substitutional Cl at a Si site of the coincidence interface joining Si-terminated NiSi2(111) to N-terminated TiN(111), preferred site, area per solute 0.88 nm², surface cell ratio 7:12, relative rotation 10.9°, residual TiN strain -2.8% / -2.8%
functional: r2SCAN
remark: an idealized interface, with no sites tried inside the TiN
shortest Cl-Ni distance from the solute: 2.22 Å
shortest Cl-Si distance from the solute: 2.24 Å
shortest Cl-N distance from the solute: 2.82 Å
Bader partial charge of the Cl impurity atom: -0.70 e
V_Vor(Cl solute): 18.1 Å^3